Calculations on D03 Fe$_{3}$Ni with r²SCAN (remark: doubtful: the cell and its end members may not have kept one structure) yield an enthalpy of mixing ΔH$_{mix}$ with respect to pure Im-3m iron and Im-3m nickel of -62.23 meV per atom. Calculations on cubic intermetallic FeNi (space group Pm-3m) with MEAM (force field) (remark: doubtful: the cell and its end members may not have kept one structure) yield an enthalpy of mixing ΔH$_{mix}$ with respect to pure Im-3m iron and Im-3m nickel of -65.76 meV per atom.